DFT results

chlorinated m-HfO₂(-111) with 2.3 singly coordinated and 6.9 bridging Cl per nm², one impact of a neutral 50 eV Ar atom, incident along the normal, aimed at a point 0.1 Å from the highest Hf atom, on a line that passes 0.10 Å from Hf at the top and 1.27 Å from O 1.5 Å below the top, slab at 0 K
functional: r²SCAN molecular dynamics
remark: not checked against measurements; one trajectory, not a mean
no. of slab bonds still broken at the end: 0.00

restructured amorphous Si₃N₄ with fluorine and NH, one impact of a neutral 25 eV He atom, normal incidence, aimed 0.1 Å from the highest Si atom, on a line passing 0.69 Å from an F 0.6 Å above the top and 0.10 Å from an Si 0.8 Å below the top, slab at 0 K
functional: r²SCAN molecular dynamics
remark: not checked against measurements; one trajectory, not a mean; a learned potential made the glass
number of original slab bonds still broken between the remaining atoms after relaxation: 2
new-bond count of the slab between retained atoms, after relaxing: 2